| Compound | Case | Functional | Remark | EB(Mo 3d5/2) (EF = 0, calibrated to one experimental line) [eV] | Mo 3d5/2 core-level shift with respect to the substrate line [eV] | Initial-state term of ΔEB(Mo 3d5/2) relative to the substrate line [eV] | Final-state (screening) contribution to the Mo 3d5/2 binding energy shift from the substrate line [eV] |
|---|---|---|---|---|---|---|---|
| adsorbate-free Mo (110) facet | surface Mo atom (bonded to 10 Mo, and to S of the adsorbate; level with the adsorbate-free surface's top heavy atom; one of 2 alike) beside the adsorbed product of the step EtSH → SEt* + H* (EtSH dissociates at a bond to H), coverage 0.89 per nm² | r²SCAN ΔSCF on r²SCAN+rVV10 geometries | its lab check passed, but had no case like this; the product may have lower forms | 227.72 | -0.18 | -0.06 | -0.12 |